Computed values

1. NbNiSi$_{3}$ (space group Cmmm), +1.6% [001] uniaxial strain: DFT-r2SCAN atomic volume 14.4 A^3/atom
2. FeNbF$_{6}$ (space group Fm-3m): rVV10 ΔH$_{f}$ -2.71 eV per atom
3. Ga$_{3}$AlAsBi$_{3}$ (space group Pmm2), with the lattice vectors of Ga$_{3}$AlPBi$_{3}$: DFT-r2SCAN compression modulus 55 GPa
4. TiPtSi (space group Pnma): DFT-r2SCAN G$_{VRH}$ 104.6 GPa, E$_{Hill}$ 268.1 GPa, ν$_{H}$ 0.281, v$_{L}$ (polycrystal) 5.818 km s⁻¹, transverse elastic wave velocity in the polycrystal 3.210 km s⁻¹, Debye temperature derived from elastic moduli 434.0 K
5. HfMnCoSn (space group F-43m): r2SCAN+rVV10 atomic volume 14.7 A^3/atom
6. Cd$_{2}$Hg$_{3}$Te$_{5}$ (space group I-4m2): DFT-r2SCAN ΔH$_{f}$ -0.34 eV per atom
7. tetragonal CaTiO3 (space group I4/mcm), -0.75% uniaxial strain along [001]: DFT-r2SCAN harmonic mean of the directional hole effective masses 1.893 m_0, strain energy E$_{s}$ 0.686 meV per atom, longitudinal stress in uniaxial tension (+) or compression (−) -2.474 GPa
8. Pt2CuZn (space group I4/mmm): DFT-r2SCAN compression modulus 200 GPa
9. YCuS$_{2}$ (space group P3m1): SevenNet-l3i5 (machine-learned potential) G$_{VRH}$ 26.41 GPa, E$_{Hill}$ 71.05 GPa, energy difference ΔE with respect to the C2/m phase 5.74 meV per atom, ν$_{H}$ 0.345, v$_{L}$ (polycrystal) 5.037 km s⁻¹, transverse elastic wave velocity in the polycrystal 2.450 km s⁻¹
10. Mo2NbTe6 (space group C2/m), on the lattice of Mo2VTe6: rev-vdW-DF2 ⟨d$_{NN}$⟩ 2.742 angstrom, mean bond length between the Nb site and its 6 nearest neighbours 2.790 angstrom
11. SrCaZr$_{2}$O$_{6}$ (space group P4/mmm): mTASK CBM effective mass 0.54 m_0
12. Bi2Se (space group P-3m1), +0.75% shear strain between [11-20] and [1-100]: r2SCAN+D3(BJ) (remark: doubtful: the k-mesh, or the interpolation on it, may be too coarse) ⟨d$_{NN}$⟩ 2.969 angstrom, distance from selenium to the closest atom in its first coordination shell 2.895 angstrom, maximum first-shell bond length around selenium 3.092 angstrom
13. CaScSb$_{2}$ (space group I4/mmm): rev-vdW-DF2 DOS within ~0.2 eV of E$_{F}$ 0.774 states/eV per atom
14. Ti$_{6}$VAl$_{5}$ (space group P2/m): r2SCAN-L (remark: doubtful: it includes the strain energy of another functional's geometry) ΔH$_{f}$ -0.36 eV per atom
15. FeTi$_{2}$Ga$_{2}$ (space group P4/mbm), +1.5% (001) biaxial strain: DFT-PBEsol atomic volume 14.8 A^3/atom
16. zirconium monoboride (space group Pnma): PET-MAD-S 1.6 (machine-learned potential) G$_{VRH}$ 127.9 GPa, E$_{Hill}$ 296.3 GPa, ν$_{H}$ 0.158, v$_{L}$ (polycrystal) 7.111 km s⁻¹, transverse elastic wave velocity in the polycrystal 4.530 km s⁻¹, Debye temperature derived from elastic moduli 621.2 K